First-principles data

Within r2SCAN+rVV10, polar orthorhombic HfO2 (space group 29) with cation-site Be at 3.12% and compensating O vacancies on 1.56% of the O sublattice ((001) layer biaxially strained by 0%, one Hf31BeO63 quasirandom cell, no configurational averaging) is found to have a mean Z* of Be of 1.98 e, a mean Z* of Hf of 5.19 e and a mean Z* of O of -2.58 e.